{"compound": "As dangling bond (backed by one As, one Ga and one In) with added H near the interface of Al2O3 on As-terminated In0.5Ga0.5As(001)", "system": "0.9 Å below the upper Al2O3/As-terminated In0.5Ga0.5As(001) interface (interface 1), in the In0.5Ga0.5As", "method": "TASK", "remark": "one site in one model; a lower structure may be missing; includes a wider rearrangement of the stack; the defect moves or rebonds away from this site; the same calculation in HSE06 missed its lab check", "transition level above valence band of In0.5Ga0.5As (0/-2) [eV]": 0.38}